Simulation summary

We ran r²SCAN with spin–orbit coupling on CoInPtZr (F-43m) and found that its orbital moments (spins along c, Pt) is 0.021 μB.
We ran r²SCAN with spin–orbit coupling on BrFeO3Sr2 (P4/nmm) and found that its orbital moments (spins along c, Fe) is 0.017 μB and its orbital moments (spins along [110], Fe) is 0.018 μB.
When Rb2MnI2Cl4 (I4/mmm) is calculated with r²SCAN with spin–orbit coupling, the orbital moments (spins along c, I) is 0.017 μB, the orbital moments (spins along a, Mn) is 0.025 μB and the orbital moments (spins along a, I) is 0.080 μB.
When Ba3O9Rh2 (R-3c) is calculated with r²SCAN with spin–orbit coupling, the orbital moments (spins along c, Rh) is 0.001 μB and the orbital moments (spins along a, Rh) is 0.009 μB.